Simulation summary

| Compound | System | Theory | Remark | Electronic adsorption energy ΔE$_{ads}$, exothermic negative [eV] |
|---|---|---|---|---|
| AlHMe2 adsorbed on α-cristobalite SiO2(101) with 4.9 single silanols per nm² | not dissociated, surface concentration 0.61E14 cm-2 | HSE06-D3//r2SCAN+rVV10 | the same calculation in r2SCAN+rVV10 missed its lab check; counts from the monomer, though the vapour can be largely dimers | -1.36 |
| Si$_{2}$Cl$_{6}$/hydroxylated α-Al$_{2}$O$_{3}$(0001), bridging OH density 15.3 nm⁻² | not dissociated, surface concentration 0.73E14 cm-2 | r2SCAN+rVV10 | not checked against measurements; partly dissociated, with a bond stretched by over 18%; a bond of the surface opens | -0.93 |